Relaxed structures from a DFT study of the gas-phase protolysis Pt(MeCp)(CH3)3 + HBr → Pt(MeCp)(CH3)2Br + CH4

They can include metastable forms and fragments. Learned potentials proposed many of the starting structures.

A free molecule (1 Br, 8 C, 13 H and 1 Pt atoms, singlet), relaxed in ωB97X-D3(BJ):
23
pbc="F F F"
Pt 0.592 -0.079 -0.104
Br 2.009 0.826 1.66
C 1.312 -1.956 0.317
H 0.741 -2.352 1.169
H 1.187 -2.614 -0.555
H 2.372 -1.908 0.596
C 2.193 -0.01 -1.386
H 2.017 -0.682 -2.239
H 2.295 1.027 -1.739
H 3.117 -0.299 -0.871
C -1.728 1.113 2.115
H -2.577 1.813 2.17
H -1.96 0.234 2.733
H -0.841 1.607 2.539
C -1.472 0.715 0.694
C -1.644 -0.559 0.121
H -1.983 -1.451 0.647
C -1.199 -0.507 -1.257
H -1.263 -1.315 -1.984
C -0.881 0.873 -1.548
H -0.537 1.255 -2.509
C -0.991 1.607 -0.352
H -0.761 2.663 -0.219

An intermediate (1 Br, 9 C, 17 H and 1 Pt atoms, singlet), relaxed in ωB97X-D3(BJ):
28
pbc="F F F"
Pt 0.363 -0.087 -0.215
C 1.209 -2.42 0.01
H 1.093 -2.875 -0.978
H 2.169 -1.901 0.105
H 1.136 -3.177 0.805
C 1.382 -0.165 -2.002
H 2.46 -0.15 -1.783
H 1.14 -1.076 -2.563
H 1.125 0.707 -2.621
C -1.234 -0.657 -1.38
H -2.048 -0.858 -0.672
H -0.994 -1.577 -1.929
H -1.484 0.142 -2.092
C -2.353 1.434 1.01
H -2.726 2.212 1.695
H -2.726 0.452 1.349
H -2.738 1.647 0.003
C -0.859 1.416 1.026
C -0.042 0.756 1.947
H -0.406 0.107 2.745
C 1.359 1.005 1.616
H 2.213 0.621 2.176
C 1.414 1.8 0.474
H 2.309 2.15 -0.04
C 0.036 1.955 -0.004
H -0.275 2.58 -0.842
Br -1.747 -2.135 1.843
H 0.223 -1.906 0.317
